First-principles data

crystal & space group & system & functional & remark & result \\
\hline
Pca21-phase HfO2 with Si on 6.25% of cation sites, the Si dopants taking adjacent cation planes normal to the polar phase's c axis in succession & - & stress: 0, cell: Hf30Si2O64, polarization reversal path: lowest found without constraints, formula units switched: 32 & HSE06 on r2SCAN+rVV10 geometries & - & calculated bandgap energy (at the transition state) 6.0 eV \\
gas-phase reaction ZnEtCl → ZnEt + Cl & - & - & ωB97M(2)//PBE0-D3(BJ) & - & bond dissociation enthalpy, ΔH_298 454.0 kJ/mol \\
amorphous In-Ga-Zn oxide (In:Ga:Zn = 5:1:6) & - & Zn atom (bonded to 4 O; 3.46 Å from the defect) at an O vacancy (charge +2; the missing O was bonded to 2 In and 1 Zn; nearest metals Zn at 2.1 Å, In at 2.4 Å, In at 2.4 Å, Zn at 3.0 Å and In at 3.3 Å) & LAK on r2SCAN geometries & such values missed their lab check; a learned potential made the glass; includes a lasting rearrangement of the glass & ⁶⁷Zn NQCC (C_Q) 18.4 MHz \\
intermediate local minimum on the potential energy surface for the gas-phase addition WOF4 + BH3 → WH(BH2O)F4 & - & S = 0, new bonds formed and old bonds not yet broken & PW6B95-D3(BJ)//ωB97X-D3(BJ) & not checked against measurements & H_rel (298 K, separated reactants as zero) -50.8 kJ/mol \\
the reactant complex of the gas-phase ligand exchange WF6 + AlI3 → WF5I + AlFI2 & - & singlet & PBE0-D3(BJ)//ωB97X-D3(BJ) & not checked against measurements & H_rel (298 K, separated reactants as zero) -24.3 kJ/mol \\
unsupported ultrathin film of alpha-phase Ga2O3 (corundum, R-3c) consisting of 6 cation layers parallel to (0001) & - & orientation given for a 5.0 × 5.0 × 13.4 Å bulk cell, each surface carrying 2 adsorbed H2O per 22 Å² & one-shot HSE06 on r2SCAN+rVV10 orbitals and geometries & not checked against measurements; some molecules are loosely bound and turn easily; sensitive to the arrangement of H; the k-mesh can miss a band edge & bulk-referenced electron affinity (average of the two surfaces) 3.60 eV \\
wurtzite GaN & P63mc & interstitial N, charge +2, spin 1/2, about C1 symmetry, nucleus: N with 1 N at 1.18 Å and 2 Ga at 2.05 Å, part of the defect, 1.18 Å from the atom with the most spin & r2SCAN on HSE06 geometries & - & ¹⁴N quadrupole coupling constant e²qQ/h 4.43 MHz; local spin population from Voronoi analysis 0.253 electrons \\
B at the coincidence interface of Ir(111) with N-terminated TiN(111) & - & substituting on the most compressed Ir site, one solute atom per 1.02 nm², matched at 16:13 surface cells, rotated by 13.9°, TiN strained by 0.8% and 0.8% & DFT-r2SCAN & not checked against measurements; an idealized interface, with no sites tried inside the TiN; the solute relaxes over 1 Å off that site & solute segregation energy, referenced to an interstitial site in bulk Ir (negative values favour segregation) -0.72 eV \\
CuAu-ordered Ga0.5Al0.5As & - & N interstitial, alloy with an ordered atomic arrangement & r2SCAN with HSE06 band edges & a lower state may be missing & (+1/0) defect level above the top of the valence band 0.12 eV; (+1/0) defect level below the bottom of the conduction band 1.73 eV; (0/−1) defect level above the top of the valence band 0.95 eV; (0/−1) defect level below the bottom of the conduction band 0.89 eV \\
the reaction SiH2CH3* → SiHCH3* + H* on Ru(0001) & - & - & rev-vdW-DF2 & - & stretched Si-H bond length in the TS geometry (bond breaking) 2.25 Å; rigid-slab imaginary frequency at the first-order saddle point, given as a positive number 314 cm^-1; q_Bader(ads) at the TS 0.30 e; zero-point energy contribution to the forward activation barrier -0.02 eV \\
free-standing (101) slab of nonpolar orthorhombic (Pbcn) ZrO2 with 8 cation layers & - & indices based on a 5.0 × 5.6 × 5.2 Å unit cell, bare surfaces & r2SCAN+rVV10 & not checked against measurements; the Pbcn crystal isn't quite a minimum; the film left that phase as it relaxed, and what it became depends on the search & layer-averaged bond length for cation layer 1 (layer 1 outermost, both faces averaged) 2.136 Å; layer-averaged bond length for cation layer 2 (layer 1 outermost, both faces averaged) 2.155 Å; layer-averaged bond length for cation layer 3 (layer 1 outermost, both faces averaged) 2.127 Å; layer-averaged bond length for cation layer 4 (layer 1 outermost, both faces averaged) 2.135 Å \\
polar orthorhombic ZrO2 with Ce substituting for 6.25% of the cations & - & one Zr30Ce2O64 quasi-random supercell as a single-domain (001) film, equibiaxial strain of 0%, Voigt axes set with 1 on the long axis and 3 on the polarization vector counted from the fluorite structure & DFT-PBEsol & not checked against measurements & stiffness coefficient C44 79 GPa; stiffness coefficient C55 79 GPa; stiffness coefficient C66 113 GPa \\
gas-phase reaction Rh(MeCp)(cod) + NH3 → Rh(NH2)(cod) + MeCpH & - & cod: 1,5-cyclooctadiene & ωB97M(2)//PBE0-D3(BJ) & not checked against measurements; the saddle lies below the separated products; the barrier from the reactants' complex may be much higher & one-step enthalpic barrier at 298 K, measured from the isolated reactants 162.3 kJ/mol \\
substitutional Li on the Ta site in amorphous Ru50Ta50 & - & unweighted average over sites & DFT-r2SCAN & this method missed its lab check; a learned potential made the glass; only 2 sites gave a value; sites were chosen for an easy hop of the host's atom & vacancy-mechanism activation energy referenced to Ta self-diffusion, ΔEm − Eb with Eb positive for attraction -0.71 eV \\
Mo2C & Pbcn & Cu migration by the vacancy mechanism, on Mo's site, paired with a vacancy of Mo, axes a < c < b & DFT-r2SCAN & not checked against measurements & solute–vacancy binding energy (positive = attractive) 0.32 eV \\
a-GaZnO (Ga:Zn = 1:2) & - & Zn atom (neighbours O at 1.86, 1.96 and 2.13 Å; nearest metal Zn at 2.51 Å; 2.03 Å from the defect) with the most spin in its sphere at an O vacancy (charge +1; the missing O was bonded to 1 Ga and 3 Zn; nearest metals Zn at 2.0 Å, Zn at 2.1 Å, Zn at 2.3 Å, Zn at 3.0 Å and Ga at 3.0 Å) & LAK on r2SCAN geometries & not checked against measurements; a learned potential made the glass; the isotropic part lacks core polarization; this form is never the stable one in HSE06 & isotropic HFCC of ⁶⁷Zn 280 MHz; principal value of A(⁶⁷Zn) with the smallest magnitude 267 MHz; ⁶⁷Zn hyperfine tensor eigenvalue of second-largest magnitude 270 MHz; ⁶⁷Zn HFC tensor principal value of greatest magnitude 303 MHz \\
interfacial Si dangling bond (O₂Si back-bonds) at the Si(001)/SiO2 interface, structural model 2 & - & 0.9 Å into the amorphous SiO2 from interface 1, total charge 0, reaction: Si• + H2O → Si-OH + H & LC-ωPBE & one path at one site in one model; the bonds that change differ from those named; not checked against measurements & reverse reaction barrier 0.99 eV \\
BMe3 adsorbed on bare NiAl(110) & - & non-dissociative adsorption, θ = 1.08 nm⁻² & r2SCAN+rVV10 & - & minimum nonbonded H(ads)···Ni(surf) distance 2.91 Å \\
overlayer of Al2O3 on (001)-oriented In0.5Ga0.5As terminated by cations & - & Ga atom (bonded to 1 H at 1.55 Å, 1 O at 1.91 Å and 2 As at 2.46 to 2.58 Å; 0.5 Å into the In0.5Ga0.5As from the interface) in a stack & PBEsol ΔSCF on HSE06 geometries & atoms' shifts narrowly missed their lab check; one small model of the interface; the alloy is an ordered stand-in & Ga 2p BE shift (reference: mean peak position inside the In0.5Ga0.5As) -0.05 eV; initial-state contribution to the Ga 2p core-level shift relative to the mean line inside the In0.5Ga0.5As -0.46 eV; final-state contribution to the Ga 2p core-level shift relative to the mean line inside the In0.5Ga0.5As 0.41 eV \\
amorphous InGaZnO4 & - & O atom (bonded to 1 In and 2 Ga; 2.88 Å from the defect) at an O vacancy (charge +2; the missing O was bonded to 2 In and 1 Ga; nearest metals Ga at 2.1 Å, In at 2.5 Å, In at 2.5 Å, Ga at 2.6 Å and Ga at 3.3 Å) & DFT-r2SCAN & such values missed their lab check; a learned potential made the glass & ¹⁷O NMR quadrupolar coupling parameter C_Q 4.25 MHz; asymmetry parameter of the nuclear quadrupole interaction 0.32 \\
wurtzite AlN & P6_3mc & C substituting for N, charge +2, spin 1/2, about Cs symmetry, nucleus: Al with 3 N at 1.81 Å and 1 C at 2.00 Å, 2.0 Å from the atom with the most spin & DFT-HSE06 & this charge is never the stable one; the ground state is unsure; the isotropic part lacks core polarization & ²⁷Al isotropic hyperfine coupling constant -10.6 MHz; b(²⁷Al) = (A∥ − A_iso)/2 0.91 MHz \\
monoclinic HfO2 & P21/c & Ni on Hf's site, net spin 1 μB at charge +1 and 2 μB at charge 0 & HISS & the same atoms are lower as another defect; the spin is unsure; the host also self-traps holes; such barriers missed their lab check, and real ones can be far lower & classical hole trapping barrier from configuration-coordinate potential energy curves, defect charge 0 before capture 0.04 eV; nonradiative hole capture barrier in the Marcus approximation, charge state 0 before capture 0.04 eV \\
bare Cu(111) & - & tetrakis(dimethylamido)hafnium adsorbed on a full inhibitor layer of 2,2,6,6-tetramethyl-3,5-heptanedione (enol) (bound by Hthd → C11H19O2* + ½ H2; 1.3 per nm²), less one molecule per cell,, 1.48 nm² cell & transition-state theory on optB88-vdW//r2SCAN+rVV10 & not checked against measurements; with estimated vibrations & Arrhenius E_des for intact molecular desorption at 250 °C 1.66 eV; log10 of the molecular desorption rate constant in s⁻¹ at 150 °C 2.4; log10 of the molecular desorption rate constant in s⁻¹ at 250 °C 6.3; log10 of the molecular desorption rate constant in s⁻¹ at 350 °C 8.8 \\
the aqueous cleavage of the Si-N bond of Si(NH2)2F-NH2 (a cluster model of silicon nitride) by H3PO4 & - & 3 further explicit waters, etchant at 1 mol/L, associative path & ωB97M-V/C-PCM//B3LYP-D4 & this method missed its lab check & G_rel of the 3rd intermediate (adduct, T = 25 °C, zero at isolated reactants) -40.1 kJ/mol; ΔG(INT4) vs. separated reactants (adduct, 25 °C) -52.1 kJ/mol; Gibbs free energy change from the isolated reactants to the fifth transition state, which involves 3 hydrogen transfers, at 25 °C -36.4 kJ/mol; ΔG(INT5, adduct) at 25 °C relative to separated reactants -110.8 kJ/mol; free energy of the sixth transition state (Si-N bond breaking) relative to the isolated reactants at 25 °C -76.0 kJ/mol; Gibbs free energy of the product complex relative to the separated reactants at 25 °C -100.5 kJ/mol \\
adsorbed C atom on the Ir(100) surface & - & carbon in the energetically favored site, area density 1.7 nm⁻² & rev-vdW-DF2 & the real surface reconstructs, unlike this one & maximum host-atom displacement Δr_max 0.09 Å; E_strain(host) 0.28 eV \\
gaseous TiOI & - & name: iodooxotitanium & ωB97X-D3(BJ) & - & harmonic normal-mode frequency no. 1 of 3 counted from the lowest 83 cm^-1; harmonic normal-mode frequency no. 2 of 3 counted from the lowest 268 cm^-1; harmonic normal-mode frequency no. 3 of 3 counted from the lowest 1082 cm^-1 \\
near-interface H interstitial at coherently strained Al0.25Ga0.75N on GaN(0001) & - & depth 2.7 Å in GaN from interface 1 between Ga-face (0001) GaN and Al0.25Ga0.75N, coordinated by 1 N at q = +1, by 3 Ga at q = -1 & DFT-HSE06 & one site in one model; one charge is only metastable; its depth differs with its charge; this method missed its lab check & ε(+1/0) − E_VBM, GaN 3.73 eV; depth of the (+1/0) level below the GaN conduction band minimum -0.52 eV; ε(+1/0) − E_VBM, Al0.25Ga0.75N 3.97 eV; depth of the (+1/0) level below the Al0.25Ga0.75N conduction band minimum -0.26 eV \\
amorphous indium gallium zinc oxide with an atomic ratio of In:Ga:Zn = 1:3:2 & - & O atom (bonded to 2 Ga and 1 Zn at 1.84 to 2.03 Å), no defects, quench #5 & LAK on r2SCAN geometries & such values missed their lab check; a learned potential made the glass & ¹⁷O NMR quadrupolar coupling parameter C_Q 3.61 MHz \\
pair of neutral Ca and Te atoms in vacuum & - & lowest electronic state found, relative to the separated-atom limit & scalar-relativistic LDA & not checked against measurements & potential energy of interaction with the atoms 0.25 Å apart 10646.4 eV; potential energy of interaction with the atoms 0.3 Å apart 6951.2 eV; potential energy of interaction with the atoms 0.35 Å apart 4685.6 eV; potential energy of interaction with the atoms 0.4 Å apart 3289.5 eV; potential energy of interaction with the atoms 0.45 Å apart 2391.4 eV; potential energy of interaction with the atoms 0.5 Å apart 1791.5 eV \\
Ta(CH3)Cl* → Ta(CH3)* + Cl* on the N-terminated ε-TaN(10-11) surface & - & - & r2SCAN+rVV10//rev-vdW-DF2 & the same calculation in rev-vdW-DF2 missed its lab check & transition-state energy relative to the adsorbed reactant 0.55 eV \\
3C-SiC & F-43m & C self-interstitial, 3C polytype, charge 0, spin 1, about D2d symmetry, nucleus: Si with 4 C at 1.88 to 1.90 Å, 3.05 Å from the atom with the most spin, mean of 4 alike & DD-PBE0 on HSE06 geometries & the isotropic part lacks core polarization & Si-29 contact hyperfine constant -4.37 MHz; axial component b of the ²⁹Si hyperfine tensor (A∥ = a + 2b) -0.39 MHz \\
Pd2Si & P-62m & Si-on-Pd antisite defect, 3-fold Wyckoff position with m2m site symmetry, lowest form of this kind found & r2SCAN + dilute-defect thermodynamics with r2SCAN vibrations & not checked against measurements; the vibrations may not be converged with the k-points; the crystal distorts easily, so it may depend on the cell; may be far off, as the crystal is nearly unstable & log₁₀ of the thermal-equilibrium defect concentration per lattice site at 400 °C at exact stoichiometry -17.6; log10 of the equilibrium defect concentration per lattice site at 400 °C with 0.2 at.% excess Pd -26.3; log10 of the equilibrium defect concentration per lattice site at 400 °C with 0.2 at.% excess Si -7.6 \\